r2SCAN+U run on RbCoF3 (Pm-3m) finished: volume = 14.0 Å3/atom
r2SCAN+U run on AgF4Mo (I41md) finished: largest altermagnetic splitting between spin-up and spin-down bands = 0.21 eV, mean altermagnetic band splitting = 0.035 eV, energy gain of the most stable altermagnetic configuration over the lowest non-altermagnetic one = 5.5 meV per magnetic atom
GGA-PBEsol run on NaTl3 (Pm-3m) finished: ρ = 9.75 g/cm³, electronic density of states at the Fermi level N(EF) = 0.56 per eV per atom
r²SCAN run on AlCo7 (Im-3m) finished: ΔHf = -0.12 eV per atom